First-principles data

[MACE-MPA-0+D3(BJ) (machine-learned potential)] As2OSe2 (space group No. 12) (remark: without LO-TO splitting): highest zone-center phonon frequency = 564 cm-1
[DFT-r2SCAN] ordered Rb0.5K1.5N2F (space group No. 8), at 15 GPa (remark: without LO-TO splitting): highest zone-center phonon frequency = 1998 cm-1
[MACE-MPA-0 (machine-learned potential)] CsHO (space group No. 36), -3% biaxial strain in the (001) plane (remark: without LO-TO splitting): highest zone-center phonon frequency = 3530 cm-1
[PET-MAD-S 1.6 (machine-learned potential)] MoTiN2 (space group No. 58) (remark: without LO-TO splitting): highest zone-center phonon frequency = 541 cm-1
[DFT-r2SCAN] Lu2AlGaN4 (space group C2/m) (remark: without LO-TO splitting): highest zone-center phonon frequency = 649 cm-1
[DFT-PBEsol] Mo2Si3C5 (space group No. 160), -1% uniaxial strain along [0001] (remark: without LO-TO splitting): highest zone-center phonon frequency = 801 cm-1
[Stillinger-Weber (force field)] ordered HgSe0.5Te0.5 (space group No. 160), +3% biaxial strain in the (11-20) plane (remark: without LO-TO splitting): highest zone-center phonon frequency = 201 cm-1
[DFT-PBEsol] Cu2Zn3O5 (space group R3m), on the lattice of Cd2Zn3O5 (remark: without LO-TO splitting): highest zone-center phonon frequency = 391 cm-1
[DFT-PBEsol] Ba2IrAgC (space group P4/mmm) (remark: without LO-TO splitting): highest zone-center phonon frequency = 736 cm-1
[PET-OMat-S (machine-learned potential)] L12 MnNi3 (space group Pm-3m), +2% uniaxial strain along [110], other dimensions held (remark: without LO-TO splitting): highest zone-center phonon frequency = 277 cm-1
[BEEF-vdW] GaBr2I (space group No. 2), at 8 GPa (remark: without LO-TO splitting): highest zone-center phonon frequency = 315 cm-1
[SevenNet-0 (machine-learned potential)] Ti3NbC4 (space group R-3m) (remark: without LO-TO splitting): highest zone-center phonon frequency = 676 cm-1
[DFT-PBEsol] cubic perovskite HgCsF3 (space group No. 221), -1.2% biaxial strain in the (111) plane (remark: without LO-TO splitting): highest zone-center phonon frequency = 372 cm-1
[DFT-r2SCAN] ordered ZnSe0.25Te0.75 (space group No. 121) (remark: without LO-TO splitting): highest zone-center phonon frequency = 198 cm-1
[DFT-PBEsol] ZnLaCaSbO6 (space group No. 8) (remark: without LO-TO splitting): highest zone-center phonon frequency = 681 cm-1
[DFT-PBEsol] ScGeSb (space group No. 129) (remark: without LO-TO splitting): highest zone-center phonon frequency = 226 cm-1
[DFT-r2SCAN] ordered HgS0.125Se0.875 (space group No. 156) (remark: without LO-TO splitting): highest zone-center phonon frequency = 245 cm-1
[PET-OMat-S (machine-learned potential)] Fe3MnCo2 (space group Cmmm) (remark: without LO-TO splitting): highest zone-center phonon frequency = 247 cm-1
[DFT-r2SCAN] In4GaAl3As8 (space group I-4m2) (remark: without LO-TO splitting): highest zone-center phonon frequency = 346 cm-1
[DFT-PBEsol] Nb2Ba2O7 (space group No. 12), at 16 GPa (remark: without LO-TO splitting): highest zone-center phonon frequency = 829 cm-1
[DFT-r2SCAN] Sc5Rh (space group C2/m) (remark: without LO-TO splitting): highest zone-center phonon frequency = 253 cm-1
[DFT-HSE06] ordered AlP0.8Sb0.2 (space group No. 8) (remark: without LO-TO splitting): highest zone-center phonon frequency = 441 cm-1
[DFT-PBEsol] SnAlV6 (space group No. 38) (remark: without LO-TO splitting): highest zone-center phonon frequency = 373 cm-1
[BLYP] Pb3Zn2Te5 (space group I-4m2) (remark: without LO-TO splitting): highest zone-center phonon frequency = 152 cm-1